Calculated properties

Crystal; Space group; Functional; Remark; Energy of mixing from AlIn2GaAs4 and AlIn2GaP4 in the P-42m structure [meV/atom]
AlIn₂GaAs₃P; Cm, No. 8; PET-OMat-S+D3(BJ) (machine-learned potential); -; 4.847
AlIn₂GaAsP₃; Cm, No. 8; MS2; doubtful: it includes the strain energy of another functional's geometry; 4.914